Computed values

Task: estimate the r²SCAN result for the (211) face of cubic Al3 Hf3 N1 (space group Fd-3m, No. 227).
Answer: specific surface energy 1.89 J m-2

Task: estimate the r2SCAN+rVV10 result for the (11-20) face of trigonal Cd4 S1 Te3 (space group P3m1, No. 156).
Answer: specific surface energy 0.31 J m-2

Task: estimate the r²SCAN result for the (2-1-12) face of trigonal Ga1 O6 Sb1 Th1 (space group P312, No. 149).
Answer: specific surface energy 1.30 J m-2

Q: What does r2SCAN+rVV10 give for the (10-1) face of monoclinic In2 Te6 Zn3 (space group C2, No. 5)?
A: The specific surface energy is 0.49 J m-2.

Q: What does r²SCAN give for the (001) face of orthorhombic Pt1 Sb1 Si1 (space group Pbca, No. 61)?
A: The specific surface energy is 0.99 J m-2.

Task: estimate the r2SCAN+rVV10 result for the (11-2) face of monoclinic Bi1 In1 S2 (space group P2_1/m, No. 11).
Answer: specific surface energy 0.45 J m-2

Task: estimate the r2SCAN+rVV10 result for the (123) face of tetragonal Ag1 Cu1 Sn1 Te4 Zn1 (space group I-4, No. 82) (remark: may be polar).
Answer: specific surface energy 0.50 J m-2

Task: estimate the r²SCAN result for the (102) face of tetragonal Ag2 Cd1 Ge1 Te4 (space group I-42m, No. 121).
Answer: specific surface energy 0.29 J m-2

Task: estimate the r2SCAN+rVV10 result for the (210) face of orthorhombic N2 O1 (space group Pnma, No. 62).
Answer: specific surface energy 0.09 J m-2

Task: estimate the r2SCAN+U result for the (111) surface of Ba2NiWO6 (space group Fm-3m).
Answer: specific surface energy 1.07 J m-2

Q: What does r²SCAN give for the (011) face of double perovskite Sr2CaWO6 (space group P2_1/c, No. 14) (remark: perhaps lowered by a distortion)?
A: The specific surface energy is 1.24 J m-2.

Q: What does r2SCAN+U give for the (11-20) face of rhombohedral F3 Li1 V1 (space group R3c, No. 161)?
A: The specific surface energy is 0.88 J m-2.